When RaFAt(100) (space group P4/nmm, No. 129) (9.6 Å thick film) is calculated with DFT-r2SCAN, the electron affinity is 1.66 eV.
When 2H-AlP(11-20) (11.6 Å thick film) is calculated with HSE06@PBE, the electron affinity is 3.57 eV.
We ran DFT (LDA) on ordered AlP0.25As0.75(11-20) (space group P3m1, No. 156) (7.9 Å thick film) and found that its electron affinity is 3.92 eV.
When Se substituting for S in a sheet of ZrS2 (2.08% Se) is calculated with DFT (LDA), the electron affinity is 5.44 eV.
When ScBiS2(010) (space group C2/c, No. 15) (7.3 Å thick film) is calculated with DFT-HSE06, the electron affinity is 3.80 eV.
When the (110) surface of CsVCl6 (space group F-43m) (7.1 Å film) is calculated with DFT (LDA), the electron affinity is 6.19 eV.
When MgCuAs(10-10) (space group P63mc, No. 186) (7.1 Å thick film) is calculated with DFT-HSE06, the electron affinity is 4.05 eV.
When ordered Cd0.2Hg0.8S(010) (space group Cm, No. 8) (6.2 Å thick film) is calculated with DFT-PBEsol, the electron affinity is 4.58 eV.